Simulation summary

Task: estimate the HSE06 on r²SCAN geometries result for an In atom (bonded to 6 O; 3.98 Å from the defect) at an O vacancy holding one H (charge -1; as H on metal; the missing O was bonded to 4 In; nearest metals In at 1.9 Å, In at 2.0 Å, In at 2.5 Å, In at 2.7 Å and Ga at 3.6 Å) in amorphous InGaZnO4 of low density (5.53 g/cm³) (remark: such values missed their lab check, which had only other elements; a learned potential made the glass; metals trap two of the electrons, and in HSE06 such forms are almost never as stable as charge +1; includes a lasting rearrangement of the glass).
Answer: quadrupole coupling C_Q of ¹¹⁵In 187 MHz

Task: estimate the optB88-vdW//r²SCAN+rVV10 result for the reaction O-H* + Ru(dmpd)2 → O-Ru(dmpd)* + Hdmpd (Ru(dmpd)2 = bis(2,4-dimethylpentadienyl)ruthenium) on methylated a-SiO2 (SiOCH model) with 2.8 Si-CH3 and 1.4 OH per nm² (slab cell with a surface area of 1.45 nm²) (remark: r2SCAN+rVV10 missed its lab check on barriers; one patch of a glass that a learned potential made; the saddle may be that of another motion; the slab may have a lower form).
Answer: activation barrier (from the adsorbed state) 1.32 eV and transition-state energy (relative to the separated reactants) 0.17 eV